Within PBEsol, Ru diffusion along the symmetrical [1$\bar{1}$0] tilt boundary (Σ = 3, (112) boundary plane) in face-centred cubic Cu (remark: the same calculation in r2SCAN missed its lab check) is found to have a total activation energy for diffusion along [1$\bar{1}$0] of 1.56 eV and a total activation energy for diffusion along [11$\bar{1}$] of 1.90 eV.